Simulation summary

HSE06 hybrid DFT gives ScTeS in P-1, triclinic a theoretical minimum direct energy gap of 1.13 eV.
r2SCAN meta-GGA gives LuMn3B2 in P6/mmm, hexagonal a volume per atom of 11.9 A^3/atom.
strained cells' stresses (r2SCAN) predicts that KBaBiUO7 in Imma (temperature: 900, bands: hse06, carriers: electrons, doping: 19) has a longitudinal modulus used as AMSET input of 168 GPa.
r2SCAN with the gap of HSE06, with independent particles predicts that NaLa2BiTeSe in P-3m1, trigonal has a thin-film extinction coefficient (k) at λ = 248 nm of 1.87 and a thin-film refractive index (n) at λ = 248 nm of 2.69.